DFT results

According to GGA-PBEsol, neutral Te on the Se site in P1 Sc6 Se2 Te3 (C2/m) (36-atom supercell) has a DOS within ~0.4 eV of E$_{F}$ of 0.465 states/eV per atom.
According to GGA-PBEsol, the B1 Hf4 In2 N1(10$\bar{1}$0) surface (P$\bar{3}$m1) (film thickness 8.6 Å) has a workfunction of 3.87 eV.
According to HSE, the (11-20) surface of MgSc2MnO6 (R-3) (5.3 Å film) has an electron affinity of 4.28 eV.
According to GGA-PBEsol, a 2D form of Ge1 S2 Se4 Sn2 (remark: doubtful: the reference from which the result counts may be unsound) has an alloy formation energy referenced to the corresponding Sn$_{3}$S$_{2}$Se$_{4}$ and Ge$_{3}$S$_{2}$Se$_{4}$ sheets of 12.11 meV atom⁻¹.
According to PBEsol+DMFT, a substitutional As impurity at the Sn site in La1 Ni2 Sc1 Sn2 (P$\bar{3}$m1) (As doping level: 25%) has a long-time d-shell moment in the paramagnet (maximum over sites) of 0.071 μ_B and a largest equal-time local magnetic moment of any d shell of 0.988 μ_B.
According to HISS+SOC, the (001) face of LiCdBO$_{3}$ (lithium cadmium borate) (P$\bar{1}$) (film thickness 16.5 Å) has an electron affinity of 2.38 eV.
According to SOGGA, Ni1 Pd2 (Immm) has a DOS within ~0.2 eV of E$_{F}$ of 1.623 states/eV per atom, an average electron speed at the Fermi level of 2.566 10⁵ m/s, a spin polarization near E$_{F}$ of -73.06 % and a largest local spin magnetic moment μ$_{spin}$ of 0.876 μ_B.
According to r2SCAN+rVV10, a substitutional Ag impurity at the Cu site in Cr1 Cu1 In1 S4 (Imma) (1 out of 4) has a ΔE$_{sub}$ of 0.56 eV.
According to LDA, a neutral vacancy on the Hg sublattice (site 2 of 2) in Hg2 S5 Se1 Zn4 (P3m1) (36-atom supercell) (remark: doubtful) has a cell spin magnetic moment of 0.000 μ_B and a largest local spin magnetic moment μ$_{spin}$ of 0.000 μ_B.
At the HSE level, the Ag2 Si1 Te3(010) surface (P2$_{1}$/c) (film thickness 7.3 Å) shows an electron affinity of 4.52 eV.
According to GGA-PBEsol, a neutral O interstitial in Ga2Al5As7 (Imm2) (28-atom cell, from the pure elements) has an E$_{form}$ of -1.72 eV.
According to r2SCAN+rVV10, a neutral Sc vacancy (next to 6 Ga and 1 Ge) in Sc4Ga3Ge (Pmm2) (32-atom cell) has a DOS within ~0.4 eV of E$_{F}$ of 0.665 states/eV per atom.